First-principles data

[r2SCAN meta-GGA] Hf2Ga3 in No. 43, relaxed using the r2SCAN functional, c the shortest axis and b the longest: ballistic conductance per area (across the (001) plane) = 0.501 ×10¹⁵ S/m², ballistic conductance per area (across the (100) plane) = 0.354 ×10¹⁵ S/m², ballistic conductance per area (across the (010) plane) = 0.334 ×10¹⁵ S/m², ballistic conductance per area (across the (110) plane) = 0.349 ×10¹⁵ S/m², ballistic conductance per area (across the (101) plane) = 0.465 ×10¹⁵ S/m², ballistic conductance per area (across the (011) plane) = 0.480 ×10¹⁵ S/m²
[r2SCAN meta-GGA] NaCu4S4 in No. 164, relaxed using the r2SCAN functional: ballistic conductance per area (across the (0001) plane) = 0.0215 ×10¹⁵ S/m², ballistic conductance per area (across the (10-10) plane) = 0.341 ×10¹⁵ S/m², ballistic conductance per area (across the (11-20) plane) = 0.342 ×10¹⁵ S/m², ballistic conductance per area (across the (10-11) plane) = 0.330 ×10¹⁵ S/m²
[r2SCAN meta-GGA] YAgSb2 in No. 129, relaxed using the r2SCAN functional: ballistic conductance per area (across the (001) plane) = 0.125 ×10¹⁵ S/m², ballistic conductance per area (across the (100) plane) = 0.390 ×10¹⁵ S/m², ballistic conductance per area (across the (110) plane) = 0.345 ×10¹⁵ S/m², ballistic conductance per area (across the (101) plane) = 0.369 ×10¹⁵ S/m², ballistic conductance per area (across the (111) plane) = 0.334 ×10¹⁵ S/m²
[LAK] Cu3Au-type ScPt3, relaxed using the r2SCAN functional: ballistic conductance per area (across the (001) plane) = 0.720 ×10¹⁵ S/m², ballistic conductance per area (across the (110) plane) = 0.728 ×10¹⁵ S/m², ballistic conductance per area (across the (111) plane) = 0.761 ×10¹⁵ S/m²
[LAK] LuRhIn in Pnma, r2SCAN structure, axes b < a < c: ballistic conductance per area (across the (111) plane) = 0.501 ×10¹⁵ S/m²
[r²SCAN with spin–orbit coupling] Rb2Au3Tl in Pmma, r2SCAN structure, axes a < b < c: ballistic conductance per area (across the (001) plane) = 0.0537 ×10¹⁵ S/m², ballistic conductance per area (across the (100) plane) = 0.0698 ×10¹⁵ S/m², ballistic conductance per area (across the (010) plane) = 0.0553 ×10¹⁵ S/m², ballistic conductance per area (across the (110) plane) = 0.0673 ×10¹⁵ S/m², ballistic conductance per area (across the (101) plane) = 0.0654 ×10¹⁵ S/m², ballistic conductance per area (across the (011) plane) = 0.0540 ×10¹⁵ S/m²
[DFT (PBEsol)] YNiAl2 in No. 63, structure optimized with r2SCAN, axes chosen so that b > c > a: ballistic conductance per area (across the (001) plane) = 0.305 ×10¹⁵ S/m², ballistic conductance per area (across the (100) plane) = 0.523 ×10¹⁵ S/m², ballistic conductance per area (across the (010) plane) = 0.358 ×10¹⁵ S/m², ballistic conductance per area (across the (110) plane) = 0.519 ×10¹⁵ S/m², ballistic conductance per area (across the (101) plane) = 0.488 ×10¹⁵ S/m², ballistic conductance per area (across the (011) plane) = 0.367 ×10¹⁵ S/m²
[r²SCAN with spin–orbit coupling] Os2Al3 in No. 139, relaxed using the r2SCAN functional: ballistic conductance per area (across the (001) plane) = 0.211 ×10¹⁵ S/m², ballistic conductance per area (across the (100) plane) = 0.547 ×10¹⁵ S/m², ballistic conductance per area (across the (110) plane) = 0.542 ×10¹⁵ S/m², ballistic conductance per area (across the (101) plane) = 0.537 ×10¹⁵ S/m², ballistic conductance per area (across the (111) plane) = 0.538 ×10¹⁵ S/m²
[r²SCAN with spin–orbit coupling] Rb4Au7Sn2 in No. 166, relaxed using the r2SCAN functional: ballistic conductance per area (across the (0001) plane) = 0.193 ×10¹⁵ S/m², ballistic conductance per area (across the (10-10) plane) = 0.139 ×10¹⁵ S/m², ballistic conductance per area (across the (11-20) plane) = 0.138 ×10¹⁵ S/m², ballistic conductance per area (across the (10-11) plane) = 0.142 ×10¹⁵ S/m²
[DFT (PBEsol)] bcc Ba, relaxed using the r2SCAN functional (remark: the structure isn't fully relaxed): ballistic conductance per area (across the (001) plane) = 0.267 ×10¹⁵ S/m², ballistic conductance per area (across the (110) plane) = 0.275 ×10¹⁵ S/m², ballistic conductance per area (across the (111) plane) = 0.277 ×10¹⁵ S/m²
[r²SCAN with spin–orbit coupling] SrNi12B6 in No. 166, relaxed using the r2SCAN functional: ballistic conductance per area (across the (0001) plane) = 0.517 ×10¹⁵ S/m², ballistic conductance per area (across the (10-10) plane) = 0.518 ×10¹⁵ S/m², ballistic conductance per area (across the (11-20) plane) = 0.508 ×10¹⁵ S/m², ballistic conductance per area (across the (10-11) plane) = 0.512 ×10¹⁵ S/m²
[DFT (PBEsol)] Au2HfAl in Fm-3m, r2SCAN structure (remark: the lattice has imaginary phonons at 295 K in one or more functionals): ballistic conductance per area (across the (001) plane) = 0.528 ×10¹⁵ S/m², ballistic conductance per area (across the (110) plane) = 0.556 ×10¹⁵ S/m², ballistic conductance per area (across the (111) plane) = 0.588 ×10¹⁵ S/m²
[r²SCAN with spin–orbit coupling] ZrNiSb in No. 62, structure optimized with r2SCAN, axes chosen so that c > a > b: ballistic conductance per area (across the (001) plane) = 0.277 ×10¹⁵ S/m², ballistic conductance per area (across the (100) plane) = 0.421 ×10¹⁵ S/m², ballistic conductance per area (across the (010) plane) = 0.329 ×10¹⁵ S/m², ballistic conductance per area (across the (110) plane) = 0.343 ×10¹⁵ S/m², ballistic conductance per area (across the (101) plane) = 0.379 ×10¹⁵ S/m², ballistic conductance per area (across the (011) plane) = 0.320 ×10¹⁵ S/m²
[RPBE] Li2AuGa in No. 216 (remark: not checked against measurements): ballistic conductance per area (across the (001) plane) = 0.803 ×10¹⁵ S/m², ballistic conductance per area (across the (110) plane) = 0.780 ×10¹⁵ S/m², ballistic conductance per area (across the (111) plane) = 0.796 ×10¹⁵ S/m², ballistic conductance per area (mean over all planes) = 0.792 ×10¹⁵ S/m²
[LAK] Mo2OsB2 in Pnnm, r2SCAN structure, axes c < a < b: ballistic conductance per area (across the (001) plane) = 0.740 ×10¹⁵ S/m², ballistic conductance per area (across the (100) plane) = 0.514 ×10¹⁵ S/m², ballistic conductance per area (across the (010) plane) = 0.618 ×10¹⁵ S/m², ballistic conductance per area (across the (110) plane) = 0.557 ×10¹⁵ S/m², ballistic conductance per area (across the (101) plane) = 0.700 ×10¹⁵ S/m², ballistic conductance per area (across the (011) plane) = 0.726 ×10¹⁵ S/m²
[TASK] theta-CuGa2 (remark: not checked against measurements): ballistic conductance per area (across the (001) plane) = 0.576 ×10¹⁵ S/m², ballistic conductance per area (across the (100) plane) = 0.764 ×10¹⁵ S/m², ballistic conductance per area (across the (110) plane) = 0.794 ×10¹⁵ S/m², ballistic conductance per area (across the (101) plane) = 0.732 ×10¹⁵ S/m², ballistic conductance per area (across the (111) plane) = 0.783 ×10¹⁵ S/m², ballistic conductance per area (mean over all planes) = 0.724 ×10¹⁵ S/m²
[LAK] CoSn-type RhPb, relaxed using the r2SCAN functional: ballistic conductance per area (across the (0001) plane) = 0.838 ×10¹⁵ S/m², ballistic conductance per area (across the (10-10) plane) = 0.243 ×10¹⁵ S/m², ballistic conductance per area (across the (11-20) plane) = 0.247 ×10¹⁵ S/m², ballistic conductance per area (across the (10-11) plane) = 0.638 ×10¹⁵ S/m²
[LAK] hcp Cd in No. 194, relaxed using the r2SCAN functional: ballistic conductance per area (across the (0001) plane) = 0.572 ×10¹⁵ S/m², ballistic conductance per area (across the (10-10) plane) = 0.566 ×10¹⁵ S/m², ballistic conductance per area (across the (11-20) plane) = 0.610 ×10¹⁵ S/m², ballistic conductance per area (across the (10-11) plane) = 0.594 ×10¹⁵ S/m²
[r²SCAN with spin–orbit coupling] CsAgCl3 in No. 139, relaxed using the r2SCAN functional (remark: without dispersion, so weakly bound layers or chains may lie too far apart): ballistic conductance per area (across the (001) plane) = 0.0596 ×10¹⁵ S/m², ballistic conductance per area (across the (100) plane) = 0.127 ×10¹⁵ S/m², ballistic conductance per area (across the (110) plane) = 0.121 ×10¹⁵ S/m², ballistic conductance per area (across the (101) plane) = 0.117 ×10¹⁵ S/m², ballistic conductance per area (across the (111) plane) = 0.120 ×10¹⁵ S/m²
[DFT (PBEsol)] Hf3P2 in No. 62, r²SCAN geometry, b < c < a setting: ballistic conductance per area (across the (001) plane) = 0.289 ×10¹⁵ S/m², ballistic conductance per area (across the (100) plane) = 0.263 ×10¹⁵ S/m², ballistic conductance per area (across the (010) plane) = 0.254 ×10¹⁵ S/m², ballistic conductance per area (across the (110) plane) = 0.256 ×10¹⁵ S/m², ballistic conductance per area (across the (101) plane) = 0.282 ×10¹⁵ S/m², ballistic conductance per area (across the (011) plane) = 0.262 ×10¹⁵ S/m²
[DFT (PBEsol)] CaCdPb in No. 189, relaxed using the r2SCAN functional: ballistic conductance per area (across the (0001) plane) = 0.157 ×10¹⁵ S/m², ballistic conductance per area (across the (10-10) plane) = 0.180 ×10¹⁵ S/m², ballistic conductance per area (across the (11-20) plane) = 0.176 ×10¹⁵ S/m², ballistic conductance per area (across the (10-11) plane) = 0.176 ×10¹⁵ S/m²
[r²SCAN with spin–orbit coupling] Ti2Rh in No. 139 (remark: not checked against measurements): ballistic conductance per area (across the (001) plane) = 0.402 ×10¹⁵ S/m², ballistic conductance per area (across the (100) plane) = 0.583 ×10¹⁵ S/m², ballistic conductance per area (across the (110) plane) = 0.507 ×10¹⁵ S/m², ballistic conductance per area (across the (101) plane) = 0.563 ×10¹⁵ S/m², ballistic conductance per area (across the (111) plane) = 0.510 ×10¹⁵ S/m², ballistic conductance per area (mean over all planes) = 0.500 ×10¹⁵ S/m²
[r²SCAN with spin–orbit coupling] Pd3S in No. 63, r²SCAN geometry, b < c < a setting: ballistic conductance per area (across the (001) plane) = 0.203 ×10¹⁵ S/m², ballistic conductance per area (across the (100) plane) = 0.312 ×10¹⁵ S/m², ballistic conductance per area (across the (010) plane) = 0.176 ×10¹⁵ S/m², ballistic conductance per area (across the (110) plane) = 0.248 ×10¹⁵ S/m², ballistic conductance per area (across the (101) plane) = 0.257 ×10¹⁵ S/m², ballistic conductance per area (across the (011) plane) = 0.182 ×10¹⁵ S/m²
[r2SCAN meta-GGA] Y2Rh3Ge in R-3m, r2SCAN structure: ballistic conductance per area (across the (0001) plane) = 0.753 ×10¹⁵ S/m², ballistic conductance per area (across the (10-10) plane) = 0.438 ×10¹⁵ S/m², ballistic conductance per area (across the (11-20) plane) = 0.423 ×10¹⁵ S/m², ballistic conductance per area (across the (10-11) plane) = 0.495 ×10¹⁵ S/m²
[HSE06 hybrid DFT] full-Heusler ScPd2Sn, relaxed using the r2SCAN functional: ballistic conductance per area (across the (001) plane) = 0.513 ×10¹⁵ S/m², ballistic conductance per area (across the (110) plane) = 0.554 ×10¹⁵ S/m², ballistic conductance per area (across the (111) plane) = 0.572 ×10¹⁵ S/m²
[DFT (PBEsol)] Sc4Ir7Ge6 in Im-3m, r2SCAN structure: ballistic conductance per area (across the (001) plane) = 0.287 ×10¹⁵ S/m², ballistic conductance per area (across the (110) plane) = 0.307 ×10¹⁵ S/m², ballistic conductance per area (across the (111) plane) = 0.313 ×10¹⁵ S/m²
[r²SCAN with spin–orbit coupling] ZrSi2 in Cmcm, r2SCAN structure, axes c < a < b: ballistic conductance per area (across the (001) plane) = 0.371 ×10¹⁵ S/m², ballistic conductance per area (across the (100) plane) = 0.328 ×10¹⁵ S/m², ballistic conductance per area (across the (010) plane) = 0.207 ×10¹⁵ S/m², ballistic conductance per area (across the (110) plane) = 0.325 ×10¹⁵ S/m², ballistic conductance per area (across the (101) plane) = 0.343 ×10¹⁵ S/m², ballistic conductance per area (across the (011) plane) = 0.366 ×10¹⁵ S/m²
[LAK] LuPtSn in No. 189, relaxed using the r2SCAN functional: ballistic conductance per area (across the (0001) plane) = 0.406 ×10¹⁵ S/m², ballistic conductance per area (across the (10-10) plane) = 0.181 ×10¹⁵ S/m², ballistic conductance per area (across the (11-20) plane) = 0.175 ×10¹⁵ S/m², ballistic conductance per area (across the (10-11) plane) = 0.377 ×10¹⁵ S/m²
[HSE06 hybrid DFT] La2Ni2I in No. 187, relaxed using the r2SCAN functional (remark: without dispersion, so weakly bound layers or chains may lie too far apart): ballistic conductance per area (across the (0001) plane) = 0.108 ×10¹⁵ S/m², ballistic conductance per area (across the (10-10) plane) = 0.366 ×10¹⁵ S/m², ballistic conductance per area (across the (11-20) plane) = 0.358 ×10¹⁵ S/m², ballistic conductance per area (across the (10-11) plane) = 0.348 ×10¹⁵ S/m²
[LAK] LaAuSn in P63mc, r2SCAN structure (remark: its Fermi surface is small, so slight doping could change this greatly): ballistic conductance per area (across the (0001) plane) = 0.0258 ×10¹⁵ S/m², ballistic conductance per area (across the (10-10) plane) = 0.0347 ×10¹⁵ S/m², ballistic conductance per area (across the (11-20) plane) = 0.0343 ×10¹⁵ S/m², ballistic conductance per area (across the (10-11) plane) = 0.0333 ×10¹⁵ S/m²
[HSE06 hybrid DFT] FeB-type TiSi in Pnma (remark: not checked against measurements): ballistic conductance per area (across the (111) plane) = 0.220 ×10¹⁵ S/m², ballistic conductance per area (mean over all planes) = 0.216 ×10¹⁵ S/m²
[RPBE] MgIn3 in No. 221 (remark: not checked against measurements): ballistic conductance per area (across the (001) plane) = 0.755 ×10¹⁵ S/m², ballistic conductance per area (across the (110) plane) = 0.770 ×10¹⁵ S/m², ballistic conductance per area (across the (111) plane) = 0.760 ×10¹⁵ S/m², ballistic conductance per area (mean over all planes) = 0.762 ×10¹⁵ S/m²